Simulation summary

Ti₄Co₅Cu (space group P4/mmm) by DFT (r2SCAN) => formation energy -0.20 eV/atom
Zr₂TiIr₂RhIn₃ (space group Amm2) by hybrid DFT (HSE06) (remark: doubtful: the average over energy may be far from the value at the Fermi level itself, and can even change the other way) => density of states within about 0.4 eV of the Fermi level 0.251 states/eV per atom
In4PAs2Sb (space group I-42m), (100) surface, 12.3 Å film by HISS (remark: doubtful) => work function 4.66 eV
B20 NiSi (space group P213), Be substituting for Ni, 1 in 16 by PET-OMat-S (machine-learned potential) => substitution energy 1.97 eV
SnGePt₂O₈ (space group Immm) by HISS (remark: doubtful: the cell and its end members may not have kept one structure) => energy of mixing from SnPtO4 and GePtO4 in the Cmmm structure 15.69 meV/atom
Y₂Zn₄GaAl₃ (space group P-4m2), point defect V_Y⁰, cell size N_atoms = 30 by DFT (r2SCAN) => density of states within about 0.4 eV of the Fermi level 0.298 states/eV per atom
La₂Au (space group Pnma), point defect Ag_Au, substitution level 1/8 by hybrid DFT (HSE06) => density of states within about 0.4 eV of the Fermi level 0.748 states/eV per atom
V₈Mo(100) surface (space group I4/mmm), 4.5 Å thick by HISS (remark: doubtful: it includes the strain energy of another functional's geometry) => surface energy 2.85 J/m2